Formula  Symmetry  Case  Theory  Result
Sb₃GaS₄Te₂  No. 8  -  r2SCAN  density of states within about 0.2 eV of the Fermi energy 0.257 states/eV per atom
CaLi2As2  P-3m1  -  HSE06  density of states within about 0.2 eV of the Fermi energy 0.465 states/eV per atom
TiV₂N  No. 129  -  LDA  density of states within about 0.2 eV of the Fermi energy 0.790 states/eV per atom
NbWS₃Se  No. 156  -  HSE06+D3(BJ)  density of states within about 0.2 eV of the Fermi energy 0.348 states/eV per atom; arithmetic mean of the Voigt and Reuss shear moduli 45.28 GPa; isotropic Young's modulus in the Voigt–Reuss–Hill (VRH) scheme 112.0 GPa; elastic stiffness constant C11 231.5 GPa; elastic stiffness constant C12 63.63 GPa; elastic stiffness constant C13 11.90 GPa
D019 Mg₃Y  -  -  vdW-DF-cx  density of states within about 0.2 eV of the Fermi energy 0.851 states/eV per atom
CuSc2O  R3m  -1.5% biaxial strain in the (0001) plane  PBEsol  density of states within about 0.2 eV of the Fermi energy 0.833 states/eV per atom; mean Fermi speed 2.274 10⁵ m/s; energy relative to the unstrained structure 4.204 meV per atom; average in-plane stress (tensile positive) -3.118 GPa
YScCuAg  No. 216  -  LDA  density of states within about 0.2 eV of the Fermi energy 0.687 states/eV per atom; mean Fermi speed 4.312 10⁵ m/s
Sn3C5  P-43m  -  r2SCAN  density of states within about 0.2 eV of the Fermi energy 0.177 states/eV per atom